Simulation summary

CaMgGe (P6_3mc, no. 186), on the lattice of CaMgSn; rMS-RPBEl; computed band gap 0.00 eV
GaAl2P3 (Immm, no. 71); HSE03; computed band gap 0.00 eV
AuGeAs2 (C2/m, no. 12); hybrid DFT (HSE06); computed band gap 0.00 eV
Ti4MoAl3 (P4/mmm); HSE12s; computed band gap 0.00 eV
HfZrRu2Sb2 (P-4m2), +2.4% uniaxial strain along [110]; DFT-PBEsol; computed band gap 0.00 eV
Al3BN3P (P3m1, no. 156), on the lattice of Ga3BN3P; hybrid DFT (HSE06); computed band gap 2.05 eV
InScB2Sb4 (I-42m, no. 121); hybrid DFT (HSE06) (remark: doubtful); computed band gap 0.26 eV
CoPtCu (P4/nmm, no. 129); optB88-vdW; computed band gap 0.00 eV